Computed values

## amorphous TiO2, reaction Ti-O + H2O → Ti-OH + H-O of one molecule with one Ti-O bond, at one 1.82 Å bond picked for a low product, with the attacked Ti bonded to 5 O, and the leaving O to 2 Ti at an angle of 146° to the bond, before the molecule comes
r2SCAN+rVV10 results
remark: a learned potential made the glass
Bader charge on Ti at the site of attack: 2.27 e
QTAIM charge of the leaving O atom: -1.11 e

## amorphous TiSi2O6, reaction Ti-O + H2O → Ti-OH + H-O of one molecule with one Ti-O bond, at one 1.79 Å bond picked as typical, with the attacked Ti bonded to 4 O, and the leaving O to 1 Si and 1 Ti at an angle of 165° to the bond, in the product
r2SCAN+rVV10 results
remark: a learned potential made the glass; other bonds change too; the attacked bond doesn't fully break
Bader charge on Ti at the site of attack: 2.31 e
QTAIM charge of the leaving O atom: -1.46 e
Bader charge of the oxygen from the molecule: -1.18 e
atoms-in-molecules (AIM) net charge of the transferred hydrogen: 0.67 e

## SrTiO3 in non-crystalline form, reaction Ti-O + H2O → Ti-OH + H-O of one molecule with one Ti-O bond, at one 1.76 Å bond picked for a low transition state, with the attacked Ti bonded to 5 O, and the leaving O to 1 Ti and 2 Sr at angles of 96° and 141° to the bond, before the molecule comes
r2SCAN+rVV10 results
remark: a learned potential made the glass
Bader charge on Ti at the site of attack: 2.22 e
QTAIM charge of the leaving O atom: -1.22 e